r2SCAN+U gives NiCr2O4 [Ima2] a rms displacement along one axis at 0 K (Ni) of 0.040 Å, a rms displacement along one axis at 0 K (Cr) of 0.036 Å and a rms displacement along one axis at 0 K (O) of 0.050 Å.